Simulation summary

Formula & Space group & System & Theory & Total magnetic moment per atom [Bohr magnetons per atom] \\
\hline
RbCrVCl₆ & P3̄1c, No. 163 & ε_biax = +1.5% in the (0001) plane & HSE & 0.7 \\
VS₃ & Cmcm, No. 63 & lattice parameters set to NbS₃ values & r²SCAN & 0.2 \\
Y₂Co₅Sb₂ & P4/mmm, No. 123 & - & GGA-PBEsol & 0.5 \\
ZnNiO2 & R3m & spins up-down-up-down & HSE & 0.0 \\